Simulation summary

According to DFT-r2SCAN, Ir₃ZnAl₂ (No. 123) has an interband ε2 (3 eV) of 12 and an interband ε2 (5 eV) of 7.1. At the r2SCAN+rVV10 level, La₃HfAs₄ (No. 65) shows an interband ε2 (0.5 eV) of 3.2, an interband ε2 (0.75 eV) of 0.83, an interband ε2 (1 eV) of 0.63, an interband ε2 (1.25 eV) of 3.5, an interband ε2 (1.5 eV) of 7.0 and an interband ε2 (2 eV) of 9.4.